## SiH4 adsorbed on Rh(111) precovered with 1.3 hfac per nm², 1.57 nm² cell, hfac: hexafluoroacetylacetonate
rev-vdW-DF2 results
remark: an adsorbed state may be short-lived; only a state on top of the layer, and a chemisorbed one may have been missed; it may split as it lands
Si-H bond length within the adsorbate: 1.49 Å